DFT results

crystal, space group, system, method, remark, result
MgCu2-type ZrZn2, -, P = 7.5 GPa, PBEsol, without LO-TO splitting, highest zone-center phonon 305 cm-1
CaCdSn2, P4/mmm, -, optB88-vdW, -, formation energy -0.44 eV/atom
CuBiO2, R-3m, -, PBEsol, doubtful, density of states within about 0.2 eV of the Fermi level 0.142 states/eV per atom
SnO2 (stannic oxide), P3_221, -, r2SCAN, -, energy relative to the C2221 structure -63.81 meV/atom